DFT results

| Crystal | Symmetry | System | Theory | Result |
|---|---|---|---|---|
| Co-Pt compound Co3Pt8 | C2/m | on the lattice of Co3Ni8 | r2SCAN | net moment 0.63 μB/atom |
| Ag2UO4 | I4/mmm | - | SevenNet-0 (machine-learned potential) | bulk modulus 96 GPa |